Simulation summary

| Compound | Symmetry | experiment | Functional | Daylight transmittance of a 10 nm film of the metal from dynamical mean-field theory [%] | Paramagnetic gap from the DMFT optics calculation [eV] | DMFT optical spectral weight below 0.5 eV relative to band theory [%] | Optical absorption coefficient α at λ = 5000 nm (DMFT) [per μm] | Reflectivity at 5000 nm (DMFT) [%] | Flat-surface solar absorptivity calculated by DMFT [%] |
|---|---|---|---|---|---|---|---|---|---|
| Ga6Fe6Hf | Immm | - | r2SCAN+DMFT at 600 K with a fixed double counting | 22 | 0.0 | 68 | 26.0 | 81 | 42.8 |
| B20 manganese monosilicide | - | band gap 0 eV (a metal, no gap) | r2SCAN+DMFT at 600 K with a fixed double counting | 30 | 0.0 | 86 | 21.0 | 79 | 52.4 |